{"compound": "O1-NiO₂", "space_group": "P-3m1", "method": "HSE06+D3", "computed band gap [eV]": 2.66}
{"compound": "Ca1 Cu4 In1", "space_group": "F-43m", "method": "PET-OMAD-S (machine-learned potential)", "remark": "without LO-TO splitting", "top optical phonon [cm⁻¹]": 251}
{"compound": "Ge1 Rh1 Zr2", "space_group": "P2₁/m", "method": "hybrid DFT (HSE06)", "volume [Å³ per atom]": 18.7}
{"compound": "Cs2NaInH6", "space_group": "Fm-3m", "method": "DFT-LDA", "static permittivity": 10.1}
{"compound": "Cd2Hg2ZnSe5", "space_group": "Cm", "system": "+1.5% biaxial strain in the (001) plane", "method": "SG4", "lowest optical phonon at the zone centre (negative if imaginary) [cm⁻¹]": 22.98}
{"compound": "LaTi2GaC", "space_group": "P4/mmm", "method": "DFT-LDA", "net moment [μB per atom]": 0.04}
{"compound": "Ag2 Au1 Mn1 S4", "space_group": "I-42m", "method": "DFT (PBEsol)", "density of states within about 0.2 eV of the Fermi level [states/eV per atom]": 0.391, "spin polarisation near the Fermi level [%]": 65.13, "largest spin moment on one atom [μB]": 1.973}
{"compound": "F6 Hf1 Mn1", "space_group": "R-3", "method": "DFT (PBEsol)", "energy of formation [eV per atom]": -3.21}
{"compound": "C4 Ca1 N4 Pb1 S4", "space_group": "C2", "method": "DFT (PBEsol)", "computed smallest direct gap [eV]": 2.831}
{"compound": "Cu2 Nb1 Ta2 W1", "space_group": "Cmmm", "method": "hybrid DFT (HSE06)", "energy of formation [eV per atom]": 0.11}
{"compound": "Pb7SnS8", "space_group": "P4/mmm", "method": "DFT (r2SCAN)", "energy of formation [eV per atom]": -0.65}
{"compound": "La1 Pt2 Zn3", "space_group": "P6/mmm", "method": "DFT (r2SCAN)", "computed band gap [eV]": 0.00}